Simulation summary

According to DFT (LDA), a neutral Nb vacancy in a sheet of NbWS4 (36-atom cell, from the pure elements) has an E<sub>f</sub> of 7.26 eV.
According to PET-OMat-S (machine-learned potential), Co3Al8 (space group C2/m) has a volume of 13.5 Å3/atom.
At the PET-MAD-S 1.6 (machine-learned potential) level, the (11-20) surface of PtSb2 (space group P-3m1) (3.9 Å film) shows a surface energy σ of 0.68 J/m2.
According to DFT-PBE, Si substituting for As in Ga2AlP2As (space group P3m1) (1 in 4) has a substitutional energy of 1.50 eV.